Computed values

r2SCAN gives Ho2Ni12As7 in P-6 a crystal density of 9.15 g/cm3, a signed distance to the hull of all other phases (positive above) of -7 meV per atom and an electronic density of states at the Fermi level N(E_F) of 0.52 per eV per atom.

r²SCAN+rVV10 gives the orthorhombic AlGe₂O₈V (010) surface in Cmmm, #65 a semilocal ionisation potential IP = E_vac − E_V of 7.64 eV and an electron affinity χ from a semilocal functional of 6.56 eV.

the study of a defect (r²SCAN, against HSE06's band edges, with one trapped carrier's self-interaction removed) gives N substituting for O (N_O) in monoclinic Al₆Cu₇GaO₁₄ in C2/m, #12 an E_form (mid-gap Fermi level, growth conditions favoring the defect) of 2.83 eV.

HSE06 gives Li2Te2O5 in Pbcn a calculated minimum direct energy gap of 4.37 eV.

r²SCAN+rVV10 gives pyrochlore Ge₂O₇Sm₂ a shear modulus G of 116 GPa and a tensile modulus of 296 GPa.

r2SCAN gives the (10-13) surface of Ga2HfSe4 in P3m1 a surface energy of 0.53 J/m^2.

r²SCAN+rVV10 predicts that cubic Cd₇MgTe₈ in F4̄3m, #216 has a shear modulus G of 13 GPa and a tensile modulus of 37 GPa.

r2SCAN gives Mn9Al in P4/m a surface energy for the energetically favored orientation and termination of 1.90 J/m^2, a Φ (lowest-energy face, lowest-energy termination) of 4.14 eV and an Al fraction of the lowest-energy surface in top view of 57 %.

r2SCAN predicts that tetragonal AlNaRu₃TeTi₃ in I4̄m2, #119 has a cell volume per atom of 17.7 Å³/atom.

r2SCAN predicts that AuAs in P42/mmc has a net spin moment of 0.00 Bohr magnetons per atom.

HSE06 gives rhombohedral BeS₄Zn₃ in R3m, #160 a calculated minimum direct energy gap of 3.75 eV, a crystal density of 3.73 g/cm3 and a signed distance to the hull of all other phases (positive above) of 45 meV per atom.

r2SCAN gives Pt2Hf7N6 in R-3m an E_form of -1.64 eV atom⁻¹.

r²SCAN+rVV10 gives tetragonal Al₂GaGeIr₄Rb in P4/nmm, #129 a net spin moment of 0.00 Bohr magnetons per atom.

r²SCAN+rVV10 predicts that 1T-MoS₂ has a crystal density of 4.96 g/cm3, a signed distance to the hull of all other phases (positive above) of 293 meV per atom, an atomisation energy per atom of 4.75 eV atom⁻¹ and an electronic density of states at the Fermi level N(E_F) of 0.36 per eV per atom. As measured, MoS2 (P63/mmc) has a cohesive energy of 5.18 eV per atom. As measured, MoS2 (molybdenite, P63/mmc) has a density of 4.9982 g/cm³ (299 K, X-ray diffraction).

r2SCAN gives rhombohedral B₃Ga₂MgTi in R3̄m, #166 a cell volume per atom of 11.9 Å³/atom.

r²SCAN+rVV10 predicts that rhombohedral Ge₂O₁₂SSe₃ in R3̄, #148 has an E_form of -1.22 eV atom⁻¹.

RPBE against the same mixture relaxed again predicts that monoclinic Au₃Ba₁₀I₁₇ in P2₁/m, #11 (compare: mixture) has a RPBE reaction energy for formation from the competing phases of 30 meV per atom.

HSE06 predicts that K2CuAsS4 in I-4 has an E_form of -0.74 eV atom⁻¹.

r2SCAN predicts that orthorhombic AlMoTaW in Pmmm, #47 has an E_form of -0.19 eV atom⁻¹.

r2SCAN predicts that monoclinic C₁₆KLiNi₇Ra₇ in Pm, #6 has a net spin moment of 0.00 Bohr magnetons per atom.

r2SCAN gives CuBeAlO3 in R-3m a bulk modulus of 199 GPa.

HSE06 predicts that orthorhombic BrCd₂Cl₅Rb₂ in Pmc2₁, #26 has a calculated energy gap of 3.36 eV.

PBEsol gives Sc3RuC4 in Immm an E_form of -0.54 eV atom⁻¹.

r2SCAN gives the tetragonal Ca₂P₃Pd₇Zn (101) surface in I4̄m2, #119 a surface energy of 1.28 J/m^2.

r2SCAN predicts that AuBe5-type ZrNi5 in F-43m has a cell volume per atom of 12.2 Å³/atom.

the study of doping limits (r²SCAN+rVV10, against HSE06's band edges) predicts that Sr4Sc2O6Te in I4/mmm has a VBM-referenced Fermi energy at the hole-doping limit of -0.39 eV and an n-type Fermi-level pinning position below the conduction band edge of 0.05 eV.

r2SCAN predicts that hexagonal Al₃Hf₂Os in P6₃/mmc, #194 has a root-mean-square Fermi speed ⟨v_F²⟩^(1/2) of 3.08 10⁵ m/s, a plasma frequency for light polarized along a of 2.18 eV, an intraband plasma frequency for b-axis polarisation of 2.18 eV and a plasma frequency along the c axis of 4.25 eV.

derived from HSE06, and from the study of self-trapping (r²SCAN+rVV10, with the carrier's self-interaction removed), with any spin-orbit correction gives orthorhombic Cs₃Mg₃CH₃Br₈ in Ama2, #40 a calculated conduction band minimum relative to the small hole polaron level, with any spin-orbit correction to E_g of 2.32 eV.

HSE06 gives tetragonal Cu₂S₄TiZn in I4̄2m, #121 a net spin moment of 0.00 Bohr magnetons per atom.

r²SCAN+D4 predicts that Li4Cu(C6H4O3N)4(OH)·3H2O in P1 has a bulk modulus of 23 GPa.

r2SCAN gives the rhombohedral Hf₁₁N₁₂ (0001) surface in R3̄m, #166 a surface energy of 0.14 J/m^2.

r²SCAN+rVV10 predicts that the monoclinic LiMoO₆V (001) surface in P2₁/m, #11 has a semilocal ionisation potential IP = E_vac − E_V of 7.33 eV and an electron affinity χ from a semilocal functional of 4.34 eV.